## Ta6RhPt5 [Immm]
PBEsol results
bulk modulus: 270 GPa

## HgP2 [Pna2_1]
PBEsol results
bulk modulus: 66 GPa

## Nb4Co5NiAl2 [Amm2]
MACE-MPA-0 (machine-learned potential) results
bulk modulus: 196 GPa

## Zn4TeSSe2 [Pm]
PBEsol results
bulk modulus: 62 GPa